| Compound | Space group | Case | Functional | Result |
|---|---|---|---|---|
| SrAl2Si2O8 | P-3 | - | HSE06 | theoretical band gap 6.8 eV |
| TiRh3H | Pm-3m | - | r²SCAN | net spin moment 0.0 μB/atom |
| MgCd2MoO6 | C2/m | - | r²SCAN | ΔEf -1.9 eV atom⁻¹ |
| half-Heusler TiNiSb | - | - | r²SCAN | solar absorptivity of a planar surface 57 %; visible light transmission (VLT) at 10 nm film thickness 23 % |
| TlCuHfSe3 | Cmcm | - | r²SCAN | net spin moment 0.0 μB/atom |
| Cs3PdClF4 | P2/m | - | r2SCAN+rVV10 | volume 30 Å^3/atom |
| V3Re6Be2Al | Immm | - | r²SCAN | volume 13 Å^3/atom |
| K3BaMgSi | P4/nmm | wavelength: 633, thickness: 10 | PBEsol | average 700–1350 nm optical absorption per particle volume for a small spherical nanoparticle in water 21.8 μm² per μm³; ⟨ε2^inter⟩ (λ = 800–2500 nm) 7.4 |
| Bi2SeS2 | R-3m | - | HSE06 | theoretical minimum direct energy gap 1.41 eV |
| LuCuSe2 | P3m1 | - | r2SCAN+rVV10 | shear modulus G 32 GPa; Young's modulus 83 GPa |
| CsSrAu4 | P6/mmm | element: Au | a learned potential, harmonic, on a structure that the potential relaxed and DFT didn't | frequency of the softest zone-centre optic mode with a machine-learning interatomic potential (negative when imaginary) 37 cm-1; ML-potential frequency of the top Gamma-point phonon excluding the LO shift 127 cm-1; lowest phonon frequency at cell-doubling wavevectors from a machine-learning potential (negative if imaginary) -12 cm-1; MLIP maximum phonon frequency 138 cm-1 |
| Li6BaZn2 | P4/mmm | - | PBEsol | density ρ 2.60 g/cm3; DOS at EF 0.61 per eV per atom |